With DFT-PBEsol, we obtain for SnSi₂Ge₃ (Imm2, orthorhombic) a ΔEf of 0.0 eV atom⁻¹.
Calculations on Ag₂CdGeSe₂Te₂ (C2, monoclinic) with r2SCAN+SOC yield a ΔEf of -0.3 eV atom⁻¹.
Calculations on aluminum tantalum niobium sulfide (Al₂TaNbS₈) (Immm, orthorhombic) with DFT-r2SCAN yield a ΔEf of -1.0 eV atom⁻¹.
Calculations on indium gallium nitride (InGa₃N₄) (R3m, rhombohedral) with DFT-PBEsol yield a ΔEf of -0.4 eV atom⁻¹.
Calculations on scandium tantalum boride (ScTaB₄) (P6/mmm, hexagonal) with DFT-HSE06 (remark: doubtful: it includes the strain energy of another functional's geometry) yield a ΔEf of -1.0 eV atom⁻¹.
With DFT (LDA), we obtain for hafnium zirconium platinum selenide (HfZrPtSe₆) (Cm, monoclinic) (remark: doubtful: it includes the strain energy of another functional's geometry) a ΔEf of -1.0 eV atom⁻¹.
With DFT-r2SCAN, we obtain for K2NaSbS2Se2 (Fmm2) a ΔEf of -1.0 eV atom⁻¹.
Calculations on HfNb3C4 (Pm-3m) with SevenNet-0 (machine-learned potential) yield a ΔEf of -0.7 eV atom⁻¹.
With rSCAN, we obtain for PtCu₂Al₄ intermetallic (Cmmm, orthorhombic) (remark: doubtful: it includes the strain energy of another functional's geometry) a ΔEf of -0.5 eV atom⁻¹.
Calculations on tantalum titanium carbide (Ta₂TiC₃) (Immm, orthorhombic) with MACE-MPA-0 (machine-learned potential) yield a ΔEf of -0.8 eV atom⁻¹.
With DFT (LDA), we obtain for TaNbAu₈ intermetallic (Cmmm, orthorhombic) a ΔEf of -0.1 eV atom⁻¹.
With DFT-r2SCAN, we obtain for iridium palladium germanide (IrPdGe) (P6̄2m, hexagonal) a ΔEf of -0.3 eV atom⁻¹.
With PET-OMat-S (machine-learned potential), we obtain for titanium cobalt germanide (TiCoGe) (P6₃/mmc, hexagonal) a ΔEf of -0.5 eV atom⁻¹.
With DFT-r2SCAN, we obtain for Y6C3SeS2 (C2/m) a ΔEf of -1.5 eV atom⁻¹.
Calculations on W₃Ru intermetallic (Immm, orthorhombic) with PET-OMat-S (machine-learned potential) yield a ΔEf of 0.1 eV atom⁻¹.
Calculations on titanium nickel silicide (TiNiSi) (P4/nmm, tetragonal) with DFT-r2SCAN yield a ΔEf of -0.8 eV atom⁻¹.
Calculations on SrGeP2 (I-42d) with SevenNet-0+D3(BJ) (machine-learned potential) (remark: doubtful: it relaxed to a cell whose proportions differ from the given one's by over 8%) yield a ΔEf of -0.6 eV atom⁻¹.
Calculations on cesium lead oxide (Cs₂Pb₂O₃) (I2₁3, cubic) with r2SCAN+rVV10 yield a ΔEf of -1.4 eV atom⁻¹.
Calculations on BiSbO₄ (Cmc2₁, orthorhombic) with DFT-r2SCAN yield a ΔEf of -1.5 eV atom⁻¹.
Calculations on WPt₃ intermetallic (P6₃/mmc, hexagonal) with MACE-MPA-0 (machine-learned potential) yield a ΔEf of -0.2 eV atom⁻¹.
With mBEEF, we obtain for hafnium titanium sulfide (HfTi₂S₃) (P6̄2c, hexagonal) a ΔEf of -1.5 eV atom⁻¹.
Calculations on tantalum vanadium indium carbide (TaV₃In₂C₂) (P3m1, trigonal) with DFT-r2SCAN yield a ΔEf of -0.5 eV atom⁻¹.
With r2SCAN+D3(BJ)-ATM, we obtain for MoSi₃C₄ (Cm, monoclinic) a ΔEf of 0.1 eV atom⁻¹.
With r2SCAN+rVV10, we obtain for Ca₆Ni₃PdRh₂ intermetallic (Immm, orthorhombic) a ΔEf of -0.1 eV atom⁻¹.
With rev-vdW-DF2, we obtain for palladium platinum germanide (PdPtGe₂) (Pmn2₁, orthorhombic) (remark: doubtful: it includes the strain energy of another functional's geometry) a ΔEf of -0.5 eV atom⁻¹.
With DFT-r2SCAN, we obtain for barium strontium calcium telluride (BaSr₂CaTe₄) (P2/m, monoclinic) a ΔEf of -2.0 eV atom⁻¹.
Calculations on Ga3AlPAs3 (Pmm2) with DFT-PBEsol yield a ΔEf of -0.4 eV atom⁻¹.
With DFT-HSE06, we obtain for MgLa₂Y intermetallic (P4mm, tetragonal) a ΔEf of -0.1 eV atom⁻¹.
Calculations on WMo2 (P4/mmm) with PET-OMat-S (machine-learned potential) yield a ΔEf of 0.0 eV atom⁻¹.
Calculations on potassium mercury selenide (K₂HgSe) (Fm3̄m, cubic) with WC yield a ΔEf of -0.7 eV atom⁻¹.
With BEEF-vdW, we obtain for SrCaMg4Zn2Sn2 (Amm2) a ΔEf of -0.3 eV atom⁻¹.
Calculations on Li3PTe4 (P-43m) with DFT-HSE06 yield a ΔEf of -0.6 eV atom⁻¹.